First-principles data

Q: What does HSE06-D3(BJ)//r2SCAN+rVV10 give for the reaction N-H* + HfCl4 → N-HfCl3* + HCl at a full inhibitor layer of 1,2-ethanedithiol (bound by ethanedithiol + NH2* → C2H5S2* + NH3; 3.4 per nm²), less one molecule per cell, on amorphous Si3N4 surface with 4.3 NH2 nm⁻² and 4.3 NH nm⁻² (simulation cell cross-section 1.16 nm²) (remark: not checked against measurements; its edge-sharing tetrahedra may be unusually reactive; one patch of a glass that a learned potential made; other bonds change too; the reference layer relaxed to a lower form; the slab has a lower form)?
A: The reaction energy (from the separated reactants to the adsorbed products) is -0.08 eV and the reaction energy (from the separated reactants to the separated products) is 0.06 eV.

Q: What does r2SCAN+rVV10 give for the reaction O-H* + Hf(OtBu)4 → O-Hf(OtBu)3* + tBuOH (Hf(OtBu)4 = tetrakis(tert-butoxo)hafnium) at a full inhibitor layer of butanethiol (bound by BuSH + OH* → C4H9S* + H2O; 3.3 per nm²), less one molecule per cell, on amorphous HfO2 with 6.7 OH per nm² (1.19 nm² cell) (remark: not checked against measurements; one patch of a glass that a learned potential made)?
A: The reaction energy (from the separated reactants to the adsorbed products) is -1.02 eV.

Q: What does r2SCAN+rVV10//rev-vdW-DF2 give for the reaction Al(CH3CH(CH2)CH3)(Cp)* → Al(Cp)* + CH3CH(CH2)CH3* on Al-terminated γ-TiAl(110) (remark: this method puts whole depositions too far uphill; the slab's lower magnetic state isn't used)?
A: The reaction energy (each species adsorbed separately) is -0.07 eV.

Q: What does r2SCAN+rVV10//rev-vdW-DF2 give for the reaction Ni(tmeda)Cl2* → Ni(tmeda)Cl* + Cl* on Ni-terminated δ-Ni2Si(100) (axes b < a < c) (tmeda: tetramethylethylenediamine) (remark: this method puts whole depositions too far uphill; may be bound too weakly, as this method favours another spin)?
A: The reaction energy (each species adsorbed separately) is -1.44 eV.

Task: estimate the r2SCAN+rVV10 result for the etch step *RuCl2 + *Cl → RuCl3(g) (the Ru is an adatom, and takes Cl from the terrace) on Ru(0001) with 1.0 Cl per nm² on its terrace (1.01 nm² cell) (remark: not checked against measurements; the open-shell product is less sure).
Answer: reaction energy (to the separated products) 6.23 eV and desorption energy of the gaseous product (from its lowest adsorbed form found) 5.12 eV

Task: estimate the r2SCAN+rVV10//rev-vdW-DF2 result for the reaction Ti(CH3CH(CH3)O)2* + H* → Ti(CH3CH(CH3)O)* + CH3CH(CH3)OH* on Si-terminated C54-TiSi2(111) (remark: this method puts whole depositions too far uphill).
Answer: reaction energy (each species adsorbed separately) 0.97 eV

Task: estimate the HSE06-D3(BJ)//r2SCAN+rVV10 result for the etch step F(g) → F (on its neighbour Si), with none of the surface's bonds parted (the first reaction of F• near the Ge-Si back bond of (*Si)2(*SiF)GeF) on Si0.5Ge0.5(100)-(2×1), with one F on each dimer atom (at a site where one Si atom starts bonded to Si at 2.35, Ge at 2.39, Ge at 2.40, Ge at 2.40 Å, 1.22 nm² cell) (remark: not checked against measurements; its electronic state is in doubt; one random arrangement of the alloy).
Answer: reaction energy (from the separated reactants to the product) -3.20 eV

Q: What does optB88-vdW//rev-vdW-DF2 give for the reaction C2H4* → CH2CH* + H* on Si-terminated NbSi2(10-12) (remark: not checked against measurements)?
A: The reaction energy (each species adsorbed separately) is -0.12 eV.

Q: What does r2SCAN+rVV10 give for the reaction [C6H5N]H* + HfCl4 → [C6H5N]HfCl3* + HCl at a full inhibitor layer of aniline (bound by aniline → C6H6N* + H*; 2.7 per nm²) on adsorbate-free (010) face of NiSi (Miller indices referred to the Pnma cell with b shortest) (simulation cell cross-section 1.13 nm²) (remark: not checked against measurements; other bonds change too; the slab has a lower form)?
A: The reaction energy (from the separated reactants to the separated products) is -0.08 eV.

Task: estimate the rev-vdW-DF2//r2SCAN+rVV10 result for the reaction WF6 → WF5* + F* at a full inhibitor layer of (dimethylamino)trimethylsilane (bound by SiMe3(NMe2) + H* → SiC3H9* + C2H7N; 2.8 per nm²), less one molecule per cell, on amorphous SiO2 with 4.1 OH per nm² (1.45 nm² cell) (remark: not checked against measurements; one patch of a glass that a learned potential made; the slab has a lower form).
Answer: reaction energy (from the separated reactants to the adsorbed products) -0.41 eV

Q: What does optB88-vdW//r2SCAN+rVV10 give for the reaction SiH3Me → SiCH5* + H* (SiH3Me = methylsilane) on bare Si(100) in the p(2×2) buckled-dimer reconstruction (simulation cell cross-section 1.18 nm²) (remark: not checked against measurements)?
A: The reaction energy (from the separated reactants to the adsorbed products) is -1.82 eV.

Q: What does rev-vdW-DF2 on r2SCAN+rVV10 geometries give for the reaction Si-O + H2O → Si-OH + H-O of one molecule with one Si-O bond in amorphous phase of ZrSiO4 (one reaction site chosen for a low transition state: 1.67 Å bond, attacked Si 4-fold coordinated by O, leaving O linked to 1 Si and 2 Zr, making angles of 98° and 105° with the bond) (remark: the same calculation in r2SCAN+rVV10 missed its lab check on reaction energies; a learned potential made the glass; the search is unsure in glasses with a metal)?
A: The reaction energy (from the free gas and the empty glass, negative if favourable) is -0.41 eV.

Task: estimate the RPBE//rev-vdW-DF2 result for the surface reaction SiCl3I* → SiCl2I* + Cl* on the Si-terminated PtSi(011) surface (axes b < a < c) (remark: not checked against measurements).
Answer: reaction energy (each species adsorbed separately) -1.45 eV

Q: What does r2SCAN+rVV10//rev-vdW-DF2 give for the reaction Al(iPr-amd)(CH3)* → Al(iPr-amd)* + CH3* on Cu(111) (iPr-amd: N,N'-diisopropylacetamidinate) (remark: this method puts whole depositions too far uphill)?
A: The reaction energy (each species adsorbed separately) is 0.26 eV.

Task: estimate the rev-vdW-DF2 result for the dissociation of adsorbed RuCl into adsorbed Ru and Cl on Al-terminated RuAl(100) (remark: this method puts whole depositions too far uphill).
Answer: reaction energy (each species adsorbed separately) 0.06 eV

Task: estimate the RPBE//r2SCAN+rVV10 result for the reaction AsH3(g) → AsH2* + H* (dissociative adsorption; AsH2 goes to the Ga atom and H to the Ge atom) at the two atoms of one dimer (bare Ge and bare Ga) on 2×1 reconstruction of the clean Ge(001) surface (periodic surface cell, 2.56 nm²) (remark: not checked against measurements).
Answer: reaction energy (from the separated reactants to the product) -0.70 eV